Calculated properties

At the r2SCAN level, Cu<sub>6</sub>Ni<sub>2</sub>Al<sub>3</sub>GeS<sub>12</sub> in I-4 shows a formation energy from the elements of -0.69 eV/atom.
At the r2SCAN level, Ba<sub>2</sub>Fe<sub>2</sub>Zn<sub>2</sub>GeAs<sub>3</sub> in Pm shows a formation energy from the elements of -0.62 eV/atom.
According to r2SCAN, V2Cr2C3 in R-3m has a formation energy from the elements of -0.31 eV/atom.
At the r2SCAN level, Nb<sub>4</sub>Mo<sub>9</sub>N<sub>14</sub> in P6<sub>3</sub>/m shows a formation energy from the elements of -0.76 eV/atom.
According to r2SCAN+rVV10, InVTe3 in C2/m has a formation energy from the elements of -0.41 eV/atom.
At the r2SCAN level, AlB2-type vanadium diboride in P6/mmm shows a formation energy from the elements of -0.77 eV/atom. In the lab, it shows a formation enthalpy of -203.9 kJ/mol, or -0.7044 eV/atom (hexagonal).
According to r2SCAN+rVV10, Cu<sub>3</sub>SnO<sub>4</sub> in P2<sub>1</sub>/c has a formation energy from the elements of -1.01 eV/atom.
At the r2SCAN+rVV10 level, FeAlSb in P3m1 shows a formation energy from the elements of -0.04 eV/atom.
At the r2SCAN level, Sr<sub>3</sub>BiO<sub>5</sub> in P1 shows a formation energy from the elements of -2.42 eV/atom.
According to r2SCAN+rVV10, ScMoSbO6 in P-1 has a formation energy from the elements of -2.46 eV/atom.
At the r2SCAN level, SrCaAgF5 in Cmcm shows a formation energy from the elements of -3.45 eV/atom.
According to r2SCAN+U, Ba2Ni2TeIO12 in C2 has a formation energy from the elements of -1.46 eV/atom.
According to r2SCAN+rVV10, Ag<sub>2</sub>PtMoTe<sub>6</sub> in P2<sub>1</sub>/c has a formation energy from the elements of -0.20 eV/atom.
According to r2SCAN, Sc2InO2 in I4/mmm has a formation energy from the elements of -2.59 eV/atom.
According to r2SCAN+rVV10, nickel ditelluride (NiTe<sub>2</sub>) in R-3m has a formation energy from the elements of -0.22 eV/atom. Measurements on NiTe2 (P-3m1) find a formation enthalpy of -21 kcal/mol (298 K).
At the r2SCAN+U level, VB<sub>2</sub>O<sub>4</sub> in P2<sub>1</sub> shows a formation energy from the elements of -2.48 eV/atom.